CuBSe2 (Pna2_1, no. 33), interstitial H atom (H(i)); r²SCAN, against HSE06's band edges; defect's donor level, below the conduction-band bottom: 2.11 eV; defect's deepest level, from the nearer band edge: 0.50 eV; defect's acceptor level, above the valence-band top: 0.50 eV; formation energy of interstitial H⁺ at the valence-band top: 1.36 eV
LaTlS2 (R-3m, no. 166), P incorporated on the S sublattice (P(S)); r²SCAN+rVV10, against HSE06's band edges; defect's donor level, below the conduction-band bottom: 2.40 eV; dopant acceptor level above the valence-band top: 0.19 eV; defect's deepest level, from the nearer band edge: 0.19 eV